First-principles data

Ca2CuZn4Ga3 in P-4m2; r²SCAN; states at the Fermi level per eV per atom of its element (Ca 3d) 0.52; states at the Fermi level per eV per atom of its element (Cu 3d) 0.12; states at the Fermi level per eV per atom of its element (Zn 3d) 0.015; states at the Fermi level per eV per atom of its element (Ga 4s) 0.037; states at the Fermi level per eV per atom of its element (Ga 4p) 0.61